tetragonal Sb4Si3GeS4 (I-42m, no. 121) | rVV10 | N(E) within ~0.4 eV of E_F: 0.449 states/eV per atom
montroydite (HgO), -1% biaxial strain in the (001) plane | r2SCAN+D3(BJ) (remark: without LO-TO splitting) | top zone-centre optical mode: 588 cm⁻¹